Simulation summary

Task: estimate the HSE06 result for wurtzite MgO.
Answer: shear modulus (Hill average) 50.05 GPa, Young's modulus (Hill average) 132.2 GPa, elastic constant C11 206.0 GPa, elastic constant C12 103.9 GPa, elastic constant C13 97.13 GPa and elastic constant C33 131.3 GPa
Experiment gives MgO (cubic, Fm-3m) a shear modulus of 130.3 GPa. Experiment gives MgO (rock-salt, Fm-3m) a Young's modulus of 300 GPa.

Task: estimate the LDA result for Mg2C (Fm-3m).
Answer: shear modulus (Hill average) 89.87 GPa, Young's modulus (Hill average) 208.7 GPa, elastic constant C11 301.6 GPa, elastic constant C12 3.31 GPa, elastic constant C44 63.22 GPa and Poisson's ratio (Hill average) 0.161

Task: estimate the MACE-MPA-0 (machine-learned potential) result for ordered Hf0.5Ti0.5PdNiAl (P-4m2) (SL with (m, n) = (1, 1)).
Answer: shear modulus (Hill average) 27.68 GPa, Young's modulus (Hill average) 78.11 GPa, Poisson's ratio (Hill average) 0.411, longitudinal speed of sound in a polycrystal 4.613 km/s, transverse speed of sound in a polycrystal 1.794 km/s and elastic Debye temperature 247.0 K

Q: What does PET-OMat-S (machine-learned potential) give for CsRbCaMgSb2 (Pmm2) (SL with (m, n) = (1, 1))?
A: The shear modulus (Hill average) is 11.25 GPa, the Young's modulus (Hill average) is 27.96 GPa, the highest zone-centre vibration of the computed cell is 209.0 cm⁻¹, the Poisson's ratio (Hill average) is 0.242, the longitudinal speed of sound in a polycrystal is 2.993 km/s and the transverse speed of sound in a polycrystal is 1.746 km/s.

Q: What does MACE-MPA-0 (machine-learned potential) give for ordered LiTa0.5Nb0.5FeSn (P-4m2) (SL with (m, n) = (1, 1))?
A: The shear modulus (Hill average) is 87.98 GPa, the Young's modulus (Hill average) is 226.2 GPa, the Poisson's ratio (Hill average) is 0.286, the longitudinal speed of sound in a polycrystal is 5.602 km/s, the transverse speed of sound in a polycrystal is 3.068 km/s and the elastic Debye temperature is 421.1 K.

Q: What does PET-OMat-S (machine-learned potential) give for Cu2GeSTe2 (Imm2)?
A: The shear modulus (Hill average) is 21.76 GPa, the Young's modulus (Hill average) is 57.66 GPa, the Poisson's ratio (Hill average) is 0.325, the longitudinal speed of sound in a polycrystal is 3.895 km/s, the transverse speed of sound in a polycrystal is 1.984 km/s and the elastic Debye temperature is 228.2 K.

Task: estimate the SevenNet-0 (machine-learned potential) result for HfScGa4 (Pmmm) (SL with (m, n) = (1, 1)).
Answer: shear modulus (Hill average) 15.07 GPa, Young's modulus (Hill average) 43.10 GPa, Poisson's ratio (Hill average) 0.430, longitudinal speed of sound in a polycrystal 3.958 km/s, transverse speed of sound in a polycrystal 1.386 km/s and elastic Debye temperature 179.9 K

Q: What does SevenNet-0 (machine-learned potential) give for Pd2Pt2NiCu3 (P4mm) (SL with (m, n) = (1, 1))?
A: The shear modulus (Hill average) is 54.37 GPa, the Young's modulus (Hill average) is 148.8 GPa, the highest zone-centre vibration of the computed cell is 224.8 cm⁻¹, the Poisson's ratio (Hill average) is 0.368, the longitudinal speed of sound in a polycrystal is 4.489 km/s and the transverse speed of sound in a polycrystal is 2.051 km/s.

Q: What does PET-OMat-S (machine-learned potential) give for ordered Ir2Si0.5Ge0.5 (Pmc2_1) (SL with (m, n) = (1, 1))?
A: The shear modulus (Hill average) is 92.54 GPa, the Young's modulus (Hill average) is 247.4 GPa, the highest zone-centre vibration of the computed cell is 341.9 cm⁻¹, the Poisson's ratio (Hill average) is 0.337, the longitudinal speed of sound in a polycrystal is 4.709 km/s and the transverse speed of sound in a polycrystal is 2.336 km/s.

Task: estimate the SevenNet-0 (machine-learned potential) result for Ca2Ni3CuSiGe (P3m1) (SL with (m, n) = (1, 1)).
Answer: shear modulus (Hill average) 30.58 GPa, Young's modulus (Hill average) 79.27 GPa, elastic constant C11 169.5 GPa, elastic constant C12 69.75 GPa, elastic constant C13 25.26 GPa and elastic constant C33 72.98 GPa

Q: What does PET-OMat-S (machine-learned potential) give for ordered CaRhSi0.5Ge0.5N (P2_1/m) (SL with (m, n) = (2, 2))?
A: The shear modulus (Hill average) is 48.51 GPa, the Young's modulus (Hill average) is 126.9 GPa, the Poisson's ratio (Hill average) is 0.308, the longitudinal speed of sound in a polycrystal is 5.782 km/s, the transverse speed of sound in a polycrystal is 3.044 km/s and the elastic Debye temperature is 398.5 K.

Q: What does SevenNet-l3i5 (machine-learned potential) give for BaLiAgGa (P2_1/m) (SL with (m, n) = (2, 2))?
A: The shear modulus (Hill average) is 12.06 GPa, the Young's modulus (Hill average) is 32.45 GPa, the Poisson's ratio (Hill average) is 0.345, the longitudinal speed of sound in a polycrystal is 3.199 km/s, the transverse speed of sound in a polycrystal is 1.554 km/s and the elastic Debye temperature is 173.8 K.

Q: What does PET-MAD-S 1.6 (machine-learned potential) give for Ba2HgSn (P4/mmm)?
A: The shear modulus (Hill average) is 26.48 GPa, the Young's modulus (Hill average) is 62.93 GPa, the elastic constant C11 is 71.98 GPa, the elastic constant C12 is 16.60 GPa, the elastic constant C13 is 14.66 GPa and the elastic constant C33 is 67.27 GPa.

Task: estimate the PET-OMat-S (machine-learned potential) result for Co3Ni (C2/m).
Answer: shear modulus (Hill average) 96.67 GPa, Young's modulus (Hill average) 244.3 GPa, Poisson's ratio (Hill average) 0.264, longitudinal speed of sound in a polycrystal 5.775 km/s, transverse speed of sound in a polycrystal 3.272 km/s and elastic Debye temperature 489.6 K

Task: estimate the PBEsol result for LaYAl2O6 (P4/mmm) (SL with (m, n) = (1, 1)).
Answer: shear modulus (Hill average) 142.0 GPa, Young's modulus (Hill average) 348.3 GPa, median energy of the optical transitions 8.434 eV, Poisson's ratio (Hill average) 0.226, longitudinal speed of sound in a polycrystal 8.130 km/s and transverse speed of sound in a polycrystal 4.837 km/s

Task: estimate the SevenNet-0+D3(BJ) (machine-learned potential) result for InBiV2O8 (I-4) (SL with (m, n) = (1, 1)).
Answer: shear modulus (Hill average) 36.90 GPa, Young's modulus (Hill average) 101.7 GPa, highest zone-centre vibration of the computed cell 770.7 cm⁻¹, Poisson's ratio (Hill average) 0.378, longitudinal speed of sound in a polycrystal 5.431 km/s and transverse speed of sound in a polycrystal 2.406 km/s